DFT results

one indium atom on an unsupported 1T-phase TiS2 monolayer with one sulfur vacancy on the upper side / r2SCAN+rVV10 (remark: this method missed its lab check) / E_ads at the most favorable site, referenced to the isolated atom, positive for binding: 2.96 eV / transition-state energy for penetration relative to the free atom: -0.09 eV / energy of the In atom at its global minimum site, bulk In as reference: -0.31 eV / ΔE_TS for passing through the sheet (ref. bulk In): 2.55 eV / energy at the most stable site relative to an adatom on the pristine sheet: 0.01 eV / ΔE_TS for passing through the sheet (ref. adatom on pristine sheet): 2.88 eV